Compound; Space group; Case; Method; Result
tantalum triselenide (TaSe₃); P2₁/m, monoclinic; magnesium incorporated on the tantalum sublattice (site 2 of 2), substituted fraction x = 1/8; rVV10; electronic density of states near the Fermi level (within about 0.4 eV) 0.314 states/eV per atom
barium lanthanum telluride BaLaTe₂; R-3m, rhombohedral; (10-10) surface plane, 6.7 Å thick film; DFT-PBEsol; surface formation energy 0.8 J m⁻²
intermetallic ScRu₂Bi; Fm-3m, cubic; -; DFT-PBEsol; bulk modulus B_0 177 GPa
barium strontium iron oxide Ba₂SrFeO₆; I4/m, tetragonal; (100) surface plane, 5.9 Å thick film; HSEsol; largest atomic spin magnetic moment 2.303 μB
ScCo2In; P4/mmm; neutral Sc vacancy, 32-atom cell; DFT-r2SCAN; electronic density of states near the Fermi level (within about 0.4 eV) 0.659 states/eV per atom
intermetallic InAl₂; P-3m1, trigonal; cadmium incorporated on the aluminum sublattice, substituted fraction x = 1/18; DFT-r2SCAN; "lattice parameter along the a axis 3.031 Å; unit-cell edge length c 7.440 Å; average distance from the impurity site to the 12 nearest atoms 3.068 Å; atomic volume change ΔΩ/Ω_0 1.591 %"
CdBiAsO₅; P-1, triclinic; -; DFT-PBEsol; 50th-percentile optical transition energy 6.780 eV
Zr₄Ti₂BSb₂; Amm2, orthorhombic; -; DFT-r2SCAN; formation energy from the elements -0.7 eV atom⁻¹